DFT results

formula	space group	system	theory	remark	Seebeck coefficient S at T = 900 K and doping concentration 1e+18 cm⁻³ [μV K⁻¹]	Seebeck coefficient S at T = 900 K and doping concentration 1e+19 cm⁻³ [μV K⁻¹]	Seebeck coefficient S at T = 900 K and doping concentration 1e+20 cm⁻³ [μV K⁻¹]	Seebeck coefficient S at T = 900 K and doping concentration 1e+21 cm⁻³ [μV K⁻¹]
RbPO3	P21/c	holes	r2SCAN + spin-orbit coupling	The holes are so heavy that they may hop rather than move in bands, which the calculation assumes	846	648	449	250
Na2AgAs	Cmcm, no. 63	p-type carriers	r2SCAN + spin-orbit coupling	The undoped crystal's own electrons and holes change the coefficient by 10 μV/K or more up to 10¹⁸ per cm³ at 900 K, and the second set's often at heavier doping and lower temperature too. Those values hang on the gap, and on giving electrons and holes the same relaxation time. r2SCAN usually makes a gap too narrow. HSE06 gives these bands a gap of 1.22 eV	528	515	322	146